Simulation summary

With r2SCAN molecular dynamics, we obtain for the recoil ejection of SH from the surface of monolayer of MoS2, then modified (added H: 1.4 per nm²) (kick along the outward normal to the group SH as a whole, which has 3 S-Mo bonds to the surface and whose S lies 1.06 Å below the highest atom, 1.40 nm² cell at 0 K) (remark: not checked against measurements) an estimated asymptotic outward kinetic energy of SH for an initial recoil energy of 3.371 eV of 0.01 eV and an estimated asymptotic outward kinetic energy of SH for an initial recoil energy of 4.52 eV of 1.35 eV.